Computed values

| formula | space group | theory | lattice thermal conductivity along a at 300 K by the Boltzmann equation in r2SCAN [W/(m K)] | lattice thermal conductivity along b at 300 K by the Boltzmann equation in r2SCAN [W/(m K)] | lattice thermal conductivity along c at 300 K by the Boltzmann equation in r2SCAN [W/(m K)] | free path beyond which half of the heat is carried at 300 K by the Boltzmann equation in r2SCAN [nm] | mean lattice thermal conductivity with one isotope of each element at 300 K by the Boltzmann equation in r2SCAN [W/(m K)] | share of the heat-carrying phonons' scattering that is by four-phonon collisions at 300 K by the Boltzmann equation in r2SCAN [%] |
|---|---|---|---|---|---|---|---|---|
| Al2SeO6 | Pnnm | r²SCAN | 22.66 | 30.23 | 28.34 | 70.1 | 27.70 | 1.8 |